DFT results

magnesium chromium oxide (MgCrO2) (space group R-3m) / DFT-PBEsol (remark: not the ground state) / mean Fermi velocity 2.427 10⁵ m/s / largest spin moment on one atom 2.065 μB
Ti3Co3Ge2Si (space group P-6) / DFT-PBE / density of states at the Fermi level 0.817 states/eV per atom
HfAl intermetallic (space group Imma) / DFT-PBEsol / density 9.179 g/cm³ / mean distance to the nearest neighbour 2.837 Å; vs lab value: HfAl (amorphous): density 8.34 g/cm³ (mechanically alloyed powder, hot pressed to full density)
TlGaSeTe (space group Fmmm) / MACE-MPA-0 (machine-learned potential) / volume 30.7 Å³/atom
WMo2N3 (space group C2/m), +1.8% shear strain between [100] and [010] / DFT-PBEsol / density of states within about 0.4 eV of the Fermi level 0.453 states/eV per atom / energy relative to the unstrained cell 2.734 meV/atom / shear stress 4.972 GPa
HgZn7Se4S4 (space group Pm), +2% biaxial strain in the (001) plane / DFT-PBEsol / hole mass (harmonic mean over directions) 0.311 m_e
4H-germanium, -1.5% biaxial strain in the (0001) plane / GFN1-xTB (tight binding) / calculated band gap 0.00 eV
spinel ZnIn2O4 (space group Fd-3m), -1% biaxial strain in the (001) plane / DFT-PBE / volume 13.1 Å³/atom
Zr3Cl4F2, 2D sheet, -0.75% uniaxial strain in its plane, at right angles to a shortest lattice vector / HSE06@PBE / electron affinity 2.48 eV
scandium tantalum gallium arsenide (ScTaGa2As2) (space group F222) / DFT-PBE (remark: doubtful: it includes the strain energy of another functional's geometry) / energy of formation -0.38 eV/atom
Ge5Si3 (space group Pmm2) / DFT (r2SCAN) / lattice constant a 3.944 Å / lattice constant b 7.892 Å / lattice constant c 5.566 Å / density 4.289 g/cm³ / mean distance to the nearest neighbour 2.405 Å / shortest distance from Ge to its first shell of neighbours 2.396 Å
copper silver chloride (Cu4AgCl5) (space group Immm) / DFT-PBE / energy of formation -0.27 eV/atom